{"compound": "TiSn3S8", "space_group": "R-3m, no. 166", "system": "+1% [1-100] uniaxial strain", "method": "SevenNet-l3i5 (machine-learned potential)", "energy relative to the unstrained cell [meV/atom]": 0.375, "uniaxial stress, positive in tension [GPa]": 0.509}
{"compound": "Ga3B2N5", "space_group": "I-4m2, no. 119", "system": "+3% shear deformation between [001] and [110]", "method": "r²SCAN", "mean distance to the nearest neighbour [Å]": 1.743, "shortest distance from N to its first shell of neighbours [Å]": 1.644, "longest distance from N to its first shell of neighbours [Å]": 1.902}
{"compound": "Tl2Pb2CrO6", "space_group": "I4/mmm, no. 139", "method": "PBE+rVV10L+U", "magnetic moment [μB per atom]": 0.14}
{"compound": "SrLaCuO4", "space_group": "I4mm, no. 107", "system": "+3% (001) biaxial strain", "method": "PET-MAD-S 1.6 (machine-learned potential)", "volume [Å³ per atom]": 13.4}
{"compound": "InVS2Se2", "space_group": "Cm", "system": "+1.5% uniaxial strain along [001]", "method": "PBE+D3(BJ)", "density of states within about 0.2 eV of the Fermi level [states/eV per atom]": 0.263, "spin polarisation near the Fermi level [%]": 79.16, "largest spin moment on one atom [μB]": 1.721, "energy relative to the unstrained cell [meV/atom]": 0.976, "uniaxial stress, positive in tension [GPa]": 1.028}
{"compound": "Cu3Al5", "space_group": "Pm", "system": "+2% uniaxial strain along [100]", "method": "GGA-PBE", "lattice constant a [Å]": 4.671, "lattice constant b [Å]": 2.777, "lattice constant c [Å]": 9.148, "density [g/cm³]": 4.632, "mean distance to the nearest neighbour [Å]": 2.640, "shortest distance from Al to its first shell of neighbours [Å]": 2.564}
{"compound": "PbV3O8", "space_group": "Cmmm", "method": "GGA-PBEsol", "lowest optical phonon at the zone centre (negative if imaginary) [cm⁻¹]": -137.2}
{"compound": "GeSnC", "space_group": "P3m1, no. 156", "method": "GGA-PBEsol", "volume [Å³ per atom]": 18.1}
{"compound": "CoAl", "space_group": "R-3m, no. 166", "method": "LDA", "remark": "doubtful", "volume [Å³ per atom]": 11.5}
{"compound": "alpha-cristobalite SiO2", "method": "GGA-PBE", "energy relative to the C2 structure [meV/atom]": -38.20}
{"compound": "Sr3HfZr2O9", "space_group": "P4/mmm, no. 123", "system": "-1% [001] uniaxial strain", "method": "r²SCAN", "lattice constant a [Å]": 4.143, "lattice constant c [Å]": 12.29, "density [g/cm³]": 6.047, "mean distance to the nearest neighbour [Å]": 2.227, "shortest distance from Hf to its first shell of neighbours [Å]": 2.027, "longest distance from Hf to its first shell of neighbours [Å]": 2.071}
{"compound": "Hf3Sn3N8", "space_group": "P-6, no. 174", "method": "GGA-PBEsol", "remark": "doubtful", "volume [Å³ per atom]": 16.7}